Simulation summary

Q: What does PBEsol + Boltzmann transport with a constant mean free path give for tetragonal LuSn2Zn (No. 129) (r2SCAN structure) (remark: the same calculation in r2SCAN missed its lab check)?
A: The ordinary low-field Hall coefficient R_H for B ∥ a at 295 K (negative for electrons) is 2.73 ×10⁻¹⁰ m³/C, the ordinary weak-field Hall coefficient at 295 K with the field along the c axis (negative for electron-like carriers) is 1.69 ×10⁻¹⁰ m³/C and the ordinary R_H at 295 K (low-field limit, directional average, negative if electron-like) is 2.38 ×10⁻¹⁰ m³/C.

Task: estimate the HSE06 + Boltzmann transport with a constant relaxation time result for tetragonal NiPRh (No. 129) (r2SCAN structure) (remark: the same calculation in r2SCAN missed its lab check on Hall coefficients for a constant mean free path; a component's sign depends on the scattering that is assumed).
Answer: ordinary low-field Hall coefficient R_H for B ∥ a at 295 K (negative for electrons) -0.441 ×10⁻¹⁰ m³/C, ordinary weak-field Hall coefficient at 295 K with the field along the c axis (negative for electron-like carriers) 6.45 ×10⁻¹⁰ m³/C and ordinary R_H at 295 K (low-field limit, directional average, negative if electron-like) 1.86 ×10⁻¹⁰ m³/C

Task: estimate the r²SCAN+SOC + Boltzmann transport with a constant relaxation time result for tetragonal Cu4RbSe3 (No. 123) (r2SCAN structure) (remark: the same calculation in r2SCAN missed its lab check on Hall coefficients for a constant mean free path; so anisotropic that a polycrystal's value can lie far from the mean).
Answer: ordinary low-field Hall coefficient R_H for B ∥ a at 295 K (negative for electrons) 11.5 ×10⁻¹⁰ m³/C, ordinary weak-field Hall coefficient at 295 K with the field along the c axis (negative for electron-like carriers) 3.51 ×10⁻¹⁰ m³/C and ordinary R_H at 295 K (low-field limit, directional average, negative if electron-like) 8.85 ×10⁻¹⁰ m³/C

Task: estimate the HSE06 + Boltzmann transport with a constant relaxation time result for monoclinic O10P3Pb2 (No. 8) (r2SCAN structure, axes c < a < b) (remark: the same calculation in r2SCAN missed its lab check on Hall coefficients for a constant mean free path; a component's sign depends on the scattering that is assumed; so anisotropic that a polycrystal's value can lie far from the mean).
Answer: ordinary R_H at 295 K (low-field limit, directional average, negative if electron-like) 4.02 ×10⁻¹⁰ m³/C

Q: What does HSE06 + Boltzmann transport with a constant mean free path give for tetragonal PPd5Tl (No. 123) (r2SCAN structure) (remark: the same calculation in r2SCAN missed its lab check; the mean Hall coefficient's sign depends on the scattering that is assumed)?
A: The ordinary low-field Hall coefficient R_H for B ∥ a at 295 K (negative for electrons) is -4.23 ×10⁻¹⁰ m³/C, the ordinary weak-field Hall coefficient at 295 K with the field along the c axis (negative for electron-like carriers) is 5.70 ×10⁻¹⁰ m³/C and the ordinary R_H at 295 K (low-field limit, directional average, negative if electron-like) is -0.921 ×10⁻¹⁰ m³/C.

Q: What does LAK + Boltzmann transport with a constant mean free path give for ScNi2In (Fm-3m) (r2SCAN structure) (remark: the same calculation in r2SCAN missed its lab check)?
A: The low-field Hall coefficient R_0 at T = 295 K is 1.13 ×10⁻¹⁰ m³/C.

Task: estimate the r²SCAN + Boltzmann transport with a constant relaxation time result for hexagonal B2Ir6Sn5 (No. 189) (r2SCAN structure) (remark: this method missed its lab check on Hall coefficients for a constant mean free path).
Answer: ordinary low-field Hall coefficient R_H for B ∥ a at 295 K (negative for electrons) 8.69 ×10⁻¹⁰ m³/C, ordinary weak-field Hall coefficient at 295 K with the field along the c axis (negative for electron-like carriers) -0.724 ×10⁻¹⁰ m³/C and ordinary R_H at 295 K (low-field limit, directional average, negative if electron-like) 5.55 ×10⁻¹⁰ m³/C

Task: estimate the PBEsol + Boltzmann transport with a constant mean free path result for η-Ni3Ti (No. 194) (r2SCAN structure) (remark: the same calculation in r2SCAN missed its lab check; a component's sign depends on the scattering that is assumed).
Answer: ordinary low-field Hall coefficient R_H for B ∥ a at 295 K (negative for electrons) -5.73 ×10⁻¹⁰ m³/C, ordinary weak-field Hall coefficient at 295 K with the field along the c axis (negative for electron-like carriers) 24.0 ×10⁻¹⁰ m³/C and ordinary R_H at 295 K (low-field limit, directional average, negative if electron-like) 4.18 ×10⁻¹⁰ m³/C

Q: What does PBEsol + Boltzmann transport with a constant relaxation time give for hexagonal Au2La (No. 191) (r2SCAN structure) (remark: the same calculation in r2SCAN missed its lab check on Hall coefficients for a constant mean free path; the lattice has imaginary phonons at 295 K in one or more functionals)?
A: The ordinary low-field Hall coefficient R_H for B ∥ a at 295 K (negative for electrons) is 0.136 ×10⁻¹⁰ m³/C, the ordinary weak-field Hall coefficient at 295 K with the field along the c axis (negative for electron-like carriers) is 0.478 ×10⁻¹⁰ m³/C and the ordinary R_H at 295 K (low-field limit, directional average, negative if electron-like) is 0.250 ×10⁻¹⁰ m³/C.

Task: estimate the PBEsol + Boltzmann transport with a constant relaxation time result for Sc3Ni4Si4 (Immm) (r2SCAN structure, axes a < b < c) (remark: the same calculation in r2SCAN missed its lab check on Hall coefficients for a constant mean free path; a component's sign depends on the scattering that is assumed).
Answer: ordinary low-field Hall coefficient R_H for B ∥ a at 295 K (negative for electrons) 5.86 ×10⁻¹⁰ m³/C, ordinary R_H at 295 K (H ∥ b, low-field limit, negative if electron-like) 3.75 ×10⁻¹⁰ m³/C, ordinary weak-field Hall coefficient at 295 K with the field along the c axis (negative for electron-like carriers) 0.151 ×10⁻¹⁰ m³/C and ordinary R_H at 295 K (low-field limit, directional average, negative if electron-like) 3.25 ×10⁻¹⁰ m³/C

Task: estimate the PBEsol + Boltzmann transport with a constant mean free path result for ZrNiAl (P-62m) (r2SCAN structure) (remark: the same calculation in r2SCAN missed its lab check; so anisotropic that a polycrystal's value can lie far from the mean).
Answer: ordinary low-field Hall coefficient R_H for B ∥ a at 295 K (negative for electrons) -1.02 ×10⁻¹⁰ m³/C, ordinary weak-field Hall coefficient at 295 K with the field along the c axis (negative for electron-like carriers) 53.0 ×10⁻¹⁰ m³/C and ordinary R_H at 295 K (low-field limit, directional average, negative if electron-like) 17.0 ×10⁻¹⁰ m³/C

Task: estimate the LAK + Boltzmann transport with a constant mean free path result for A15 SnTa3 (r2SCAN structure) (remark: the same calculation in r2SCAN missed its lab check).
Answer: low-field Hall coefficient R_0 at T = 295 K 3.50 ×10⁻¹⁰ m³/C

Q: What does RPBE + Boltzmann transport with electron-phonon scattering give for Li2RhAl (F-43m) (remark: the same calculation in r2SCAN missed its lab check on Hall coefficients for a constant mean free path)?
A: The low-field Hall coefficient R_0 at T = 295 K is 0.476 ×10⁻¹⁰ m³/C and the μ_Hall (T = 295 K, e-ph scattering only) is 6.2 cm2/V·s.

Task: estimate the PBEsol + Boltzmann transport with a constant relaxation time result for A15 SbTa3 (r2SCAN structure) (remark: the same calculation in r2SCAN missed its lab check on Hall coefficients for a constant mean free path).
Answer: low-field Hall coefficient R_0 at T = 295 K 1.90 ×10⁻¹⁰ m³/C

Q: What does HSE06 + Boltzmann transport with a constant mean free path give for hexagonal NbS (No. 187) (r2SCAN structure) (remark: the same calculation in r2SCAN missed its lab check)?
A: The ordinary low-field Hall coefficient R_H for B ∥ a at 295 K (negative for electrons) is -0.950 ×10⁻¹⁰ m³/C, the ordinary weak-field Hall coefficient at 295 K with the field along the c axis (negative for electron-like carriers) is -1.27 ×10⁻¹⁰ m³/C and the ordinary R_H at 295 K (low-field limit, directional average, negative if electron-like) is -1.06 ×10⁻¹⁰ m³/C.

Task: estimate the r²SCAN+SOC + Boltzmann transport with a constant relaxation time result for Li4Sr3Sb4 (Immm) (r2SCAN structure, axes a < b < c) (remark: the same calculation in r2SCAN missed its lab check on Hall coefficients for a constant mean free path; without dispersion, so weakly bound layers or chains may lie too far apart; a component's sign depends on the scattering that is assumed; so anisotropic that a polycrystal's value can lie far from the mean).
Answer: ordinary low-field Hall coefficient R_H for B ∥ a at 295 K (negative for electrons) 48.5 ×10⁻¹⁰ m³/C, ordinary R_H at 295 K (H ∥ b, low-field limit, negative if electron-like) 233 ×10⁻¹⁰ m³/C, ordinary weak-field Hall coefficient at 295 K with the field along the c axis (negative for electron-like carriers) 28.3 ×10⁻¹⁰ m³/C and ordinary R_H at 295 K (low-field limit, directional average, negative if electron-like) 103 ×10⁻¹⁰ m³/C

Q: What does r²SCAN + Boltzmann transport with a constant relaxation time give for orthorhombic La2Ni2Zn (No. 71) (r2SCAN structure, axes a < b < c) (remark: this method missed its lab check on Hall coefficients for a constant mean free path; a component's sign depends on the scattering that is assumed)?
A: The ordinary low-field Hall coefficient R_H for B ∥ a at 295 K (negative for electrons) is 3.41 ×10⁻¹⁰ m³/C, the ordinary R_H at 295 K (H ∥ b, low-field limit, negative if electron-like) is 4.65 ×10⁻¹⁰ m³/C, the ordinary weak-field Hall coefficient at 295 K with the field along the c axis (negative for electron-like carriers) is 4.91 ×10⁻¹⁰ m³/C and the ordinary R_H at 295 K (low-field limit, directional average, negative if electron-like) is 4.32 ×10⁻¹⁰ m³/C.

Task: estimate the PBEsol + Boltzmann transport with a constant relaxation time result for monoclinic Se3Ta2 (No. 11) (r2SCAN structure, axes b < a < c) (remark: the same calculation in r2SCAN missed its lab check on Hall coefficients for a constant mean free path; a component's sign depends on the scattering that is assumed; so anisotropic that a polycrystal's value can lie far from the mean).
Answer: ordinary R_H at 295 K (low-field limit, directional average, negative if electron-like) 0.216 ×10⁻¹⁰ m³/C

Q: What does LAK + Boltzmann transport with a constant mean free path give for orthorhombic Al3Pt5 (No. 55) (r2SCAN structure, axes c < a < b) (remark: the same calculation in r2SCAN missed its lab check)?
A: The ordinary low-field Hall coefficient R_H for B ∥ a at 295 K (negative for electrons) is -8.49 ×10⁻¹⁰ m³/C, the ordinary R_H at 295 K (H ∥ b, low-field limit, negative if electron-like) is -4.91 ×10⁻¹⁰ m³/C, the ordinary weak-field Hall coefficient at 295 K with the field along the c axis (negative for electron-like carriers) is -3.39 ×10⁻¹⁰ m³/C and the ordinary R_H at 295 K (low-field limit, directional average, negative if electron-like) is -5.60 ×10⁻¹⁰ m³/C.

Task: estimate the r²SCAN + Boltzmann transport with a constant relaxation time result for cubic AuLiMgSn (No. 216) (r2SCAN structure) (remark: this method missed its lab check on Hall coefficients for a constant mean free path; the lattice has imaginary phonons at 295 K in one or more functionals).
Answer: low-field Hall coefficient R_0 at T = 295 K 13.0 ×10⁻¹⁰ m³/C

Task: estimate the r²SCAN + Boltzmann transport with electron-phonon scattering result for cubic InPd3 (No. 221) (remark: this method missed its lab check on Hall coefficients for a constant mean free path).
Answer: low-field Hall coefficient R_0 at T = 295 K -0.623 ×10⁻¹⁰ m³/C and μ_Hall (T = 295 K, e-ph scattering only) 6.3 cm2/V·s

Task: estimate the PBEsol + Boltzmann transport with a constant relaxation time result for orthorhombic In4PbSr3 (No. 63) (r2SCAN structure, axes a < b < c) (remark: the same calculation in r2SCAN missed its lab check on Hall coefficients for a constant mean free path; the mean Hall coefficient's sign depends on the scattering that is assumed; so anisotropic that a polycrystal's value can lie far from the mean).
Answer: ordinary low-field Hall coefficient R_H for B ∥ a at 295 K (negative for electrons) -21.3 ×10⁻¹⁰ m³/C, ordinary R_H at 295 K (H ∥ b, low-field limit, negative if electron-like) 22.8 ×10⁻¹⁰ m³/C, ordinary weak-field Hall coefficient at 295 K with the field along the c axis (negative for electron-like carriers) 48.6 ×10⁻¹⁰ m³/C and ordinary R_H at 295 K (low-field limit, directional average, negative if electron-like) 16.7 ×10⁻¹⁰ m³/C

Q: What does r²SCAN + Boltzmann transport with a constant mean free path give for SrCdGe (Pnma) (r2SCAN structure, axes b < a < c) (remark: this method missed its lab check; its Fermi surface is small, so slight doping could change this greatly; the mean Hall coefficient's sign depends on the scattering that is assumed; the bands' parts of the mean Hall coefficient nearly cancel, so unequal scattering could change even its sign)?
A: The ordinary low-field Hall coefficient R_H for B ∥ a at 295 K (negative for electrons) is -21.7 ×10⁻¹⁰ m³/C, the ordinary R_H at 295 K (H ∥ b, low-field limit, negative if electron-like) is -37.6 ×10⁻¹⁰ m³/C, the ordinary weak-field Hall coefficient at 295 K with the field along the c axis (negative for electron-like carriers) is -28.7 ×10⁻¹⁰ m³/C and the ordinary R_H at 295 K (low-field limit, directional average, negative if electron-like) is -29.3 ×10⁻¹⁰ m³/C.

Task: estimate the PBEsol + Boltzmann transport with a constant mean free path result for L12 Ir3Zr (No. 221) (r2SCAN structure) (remark: the same calculation in r2SCAN missed its lab check).
Answer: low-field Hall coefficient R_0 at T = 295 K 1.65 ×10⁻¹⁰ m³/C